Calculated properties

compound & space group & case & method & remark & result & observed \\
\hline
Cd$_{3}$Hg$_{2}$ZnSbSe$_{5}$ & No. 8 & two widely spaced dopants & PBEsol & - & interaction energy of the pair (negative for attraction) 0.006 eV & - \\
Mn3Ir & Pm-3m & (111) surface, 6.2 Å film & HSE06 & doubtful: the run may have ended in a false, metastable or unconverged electronic or spin state & work function 4.9 eV & - \\
yttrium scandium aluminum nitride (YSc$_{4}$AlN$_{6}$) & No. 6 & Al$_{\mathrm{Sc}}^{0}$ center (site 2 of 4), 24-atom supercell, referenced to the pure elements & vdW-DF-cx & doubtful: it includes the strain energy of another functional's geometry & formation energy 2.1 eV & - \\
In$_{5}$Ga$_{2}$PSb$_{6}$ & No. 160 & - & LDA & - & formation energy -0.1 eV/atom & - \\
sodium cadmium arsenide (NaCdAs) & No. 62 & (0 1 0) facet, film thickness 8.9 Å & HSE06 & - & calculated band gap 0.7 eV & - \\
vanadium niobium oxide (VNbO$_{4}$) & No. 13 & (0 0 1) facet, film thickness 10.0 Å & LDA & - & net magnetic moment 0.3 μB/atom & - \\
Sr$_{2}$Mg$_{2}$ZnCu$_{3}$Si$_{4}$ & No. 8 & - & AM05 & - & calculated band gap 0.0 eV & - \\
BaPtAuAs2 & Cmme & - & OFR2 & - & density of states within about 0.4 eV of the Fermi level 0.309 states/eV per atom & - \\
strontium iridium oxide (Sr$_{4}$Ir$_{2}$O$_{9}$) & No. 164 & - & PBEsol & - & density of states within about 0.4 eV of the Fermi level 0.460 states/eV per atom; spin polarisation near the Fermi level -4.77 %; largest spin moment on one atom 1.087 μB & - \\
LaAgSeTe & No. 166 & (11-20) facet, film thickness 4.7 Å & HISS & - & ionization energy 5.7 eV & - \\
KCaBrI$_{2}$ & No. 11 & (0 1 0) facet, film thickness 4.6 Å & HSE06 & - & ionization energy 7.3 eV & - \\
intermetallic SrCa$_{3}$Zn$_{2}$ & No. 99 & - & HISS & - & density of states within about 0.2 eV of the Fermi level 0.681 states/eV per atom & - \\
Cu$_{4}$Mg$_{2}$TiSnS$_{2}$Te$_{6}$ & No. 8 & - & PBEsol & - & formation energy -0.4 eV/atom & - \\
PbSnS2 & P-1 & Ga substituting for Sn, 1 in 8 & HSE06 & doubtful: the cells may differ in a second way, such as a distortion that only some of them made, so their differences needn't come from the stated change & calculated widest gap near the Fermi level 0.284 eV & undoped PbSnS2 (Pnma): optical gap = 1.05 eV \\
Fe2IrRh6 & C2/m & (001) surface, 6.4 Å film & r2SCAN+rVV10 & doubtful & net magnetic moment 1.1 μB/atom & - \\
trigonal Se & P3121 & Mn substituting for Se, 5.56% Mn & PBEsol+DMFT & - & largest lasting moment of a d shell in the paramagnet 3.766 μB; largest instantaneous moment of a d shell 3.937 μB & - \\